r2SCAN+rVV10 run on HfO2 (polar orthorhombic Pca2₁) doped with Gd on 12.5% of the cation sublattice and charge-balanced by vacancies on 3.12% of O sites, (001) film at 0% biaxial strain, one quasi-random Hf28Gd4O62 cell, lowest unconstrained path found for polarization reversal in 32 formula units (remark: the saddle is unconfirmed; 4f levels left out) finished: transition-state volume per cation = 34.01 Å³, calculated bandgap (at the transition state) = 4.4 eV
r2SCAN+rVV10 run on polar orthorhombic (Pca21) HfO2 with Sr on 3.12% of the cation sites and Ta on 6.25% of the cation sites, stress-free, one quasi-random Hf29Ta2SrO64 cell, uniform polarization reversal through the tetragonal structure finished: transition-state volume per cation = 33.41 Å³, calculated bandgap (at the transition state) = 4.4 eV
r2SCAN+rVV10 run on polar orthorhombic (Pca21) HfO2 with Al on 6.25% of the cation sites and W on 3.12% of the cation sites, stress-free, one quasi-random Hf29Al2WO64 cell finished: V/N_cation = 32.78 Å³, average polar distortion amplitude per anion, measured from the fluorite positions = 0.255 angstrom
r2SCAN+rVV10 run on (Ba,Ta)-codoped HfO2 in the non-polar Pbcn phase, with Ba on 3.12% and Ta on 6.25% of cation sites, stress-free, one quasi-random Hf29Ta2BaO64 cell finished: V/N_cation = 36.53 Å³
r2SCAN+rVV10 run on Mg-doped wurtzite ZnS with Mg on 50% of cation sites, stress-free, one quasi-random Zn24Mg24S48 cell, lowest unconstrained path found for polarization reversal in 48 formula units finished: transition-state volume per cation = 42.59 Å³, c/a ratio at the transition state = 1.615, calculated bandgap (at the transition state) = 3.1 eV
r2SCAN+rVV10 run on Ga/Y co-substituted wurtzite AlN with cation-site fractions of 16.7% Ga and 16.7% Y, stress-free, one quasi-random Al32Ga8Y8N48 cell, lowest unconstrained path found for polarization reversal in 48 formula units finished: transition-state volume per cation = 23.70 Å³, c/a ratio at the transition state = 1.616, calculated bandgap (at the transition state) = 3.0 eV
r2SCAN+rVV10 run on orthorhombic antipolar HfO2 (space group No. 61, Pbca) containing gadolinium on 6.25% of its cation sites and charge-balancing oxygen vacancies on 1.56% of its O sites, clamped to the polar phase's (111) plane at +2% biaxial strain, in its own lowest orientation, one quasi-random Hf30Gd2O63 cell finished: V/N_cation = 34.25 Å³, average in-plane normal stress, (σ_1 + σ_2)/2, tension positive = 7.3 GPa
r2SCAN+rVV10 run on polar orthorhombic (Pca21) ZrO2 with Lu on 6.25% of the cation sites and compensating vacancies on 1.56% of the O sites, (111) film at 0% biaxial strain, one quasi-random Zr30Lu2O63 cell, lowest unconstrained path found for polarization reversal in 32 formula units finished: transition-state volume per cation = 34.08 Å³, calculated bandgap (at the transition state) = 4.2 eV